compound	space group	theory	mean Bader basin volume (K) [Å³]	mean Bader basin volume (Pa) [Å³]	mean Bader basin volume (Np) [Å³]	mean Bader basin volume (S) [Å³]
Np₃PaK₄S₈	R3̄m	r²SCAN+rVV10	20.7	20.8	21.5	32.0